Simulation summary

## orthorhombic calcium hafnate [Pnma]
r²SCAN results
Hf 5d PDOS per atom integrated over occupied states: 1.8
band center ε_5d − E_VBM of occupied Hf states: -2.71 eV
O 2p PDOS per atom integrated over occupied states: 5.1
band center ε_2p − E_VBM of occupied O states: -1.64 eV

## NiRhTaO6 [P42nm]
r2SCAN+U results
Ni 3d PDOS per atom integrated over occupied states: 8.1
band center ε_3d − E_VBM of occupied Ni states: -2.82 eV
Rh 4d PDOS per atom integrated over occupied states: 6.7
band center ε_4d − E_VBM of occupied Rh states: -3.85 eV
Ta 5d PDOS per atom integrated over occupied states: 2.3
band center ε_5d − E_VBM of occupied Ta states: -4.38 eV